DFT results

compound & space group & method & remark & ΔE relative to the Pm ordered structure (62% unlike pairs) [meV atom⁻¹] \\
\hline
SnGe3STeSe2 & Aem2 & HSE06 & doubtful: it includes the strain energy of another functional's geometry & 10.54 \\